First-principles data

* (101) surface of α-cristobalite SiO2 with a single-silanol density of 4.9 nm⁻², O atom (in C5H5FeO3; bonded to 2 O) of the adsorbed product of the step O-Fe(C5H5)* + O3 → O-Fe(C5H5O3)* (earlier: FeCp2 binds at O-H and loses Cp as CpH), coverage 0.61 × 10¹⁴ cm⁻²: r2SCAN ΔSCF on r2SCAN+rVV10 geometries (remark: its lab check passed, but had no case like this; the product may have lower forms; less sure, as electrons probably drifted into a level that the hole pulls down) core-level O 1s binding energy (from the vacuum level of the adsorbate-free surface, calibrated to one measured line) 540.22 eV, core-level O 1s binding-energy shift (relative to the substrate's own line) 2.24 eV, final-state (screening) part of the O 1s shift (relative to the substrate's own line) -0.50 eV